Computed values

BEEF-vdW gives A15 V3Ge (space group Pm-3n) a C33 of 254 GPa, a C44 of 49.3 GPa and a C66 of 49.3 GPa. Experiment gives it a C44 of 70 GPa (A15).